{"compound": "tetragonal AgCdSb3", "space_group": "#107", "system": "sheet, 1-layer", "method": "rVV10", "cleavage energy [J/m²]": 0.54}
{"compound": "δ-HfN", "system": "neutral B in an interstitial position, calculated in a cell of 54 atoms", "method": "r2SCAN+rVV10", "density of states within about 0.4 eV of the Fermi level [states/eV per atom]": 0.250}